Calculated properties

Q: What does rev-vdW-DF2 give for Mg in place of one Al atom in the top plane of the Al-terminated NiAl(100) surface?
A: The height of Mg above the clean surface's top atoms is 0.33 Å, the displacement of Mg from the lattice site is 0.33 Å, the distance from Mg to the nearest Ni is 2.62 Å, the distance from Mg to the nearest Al is 2.96 Å, the Bader charge of Mg is 1.39 e and the largest displacement of a host atom is 0.07 Å.

Q: What does rev-vdW-DF2 give for Mg substituting for one Ru atom 3.9 Å beneath the stepped Ru(10-15) surface?
A: The height of Mg above the clean surface's top atoms is -3.83 Å, the displacement of Mg from the lattice site is 0.05 Å, the distance from Mg to the nearest Ru is 2.67 Å, the Bader charge of Mg is 1.50 e and the largest displacement of a host atom is 0.11 Å.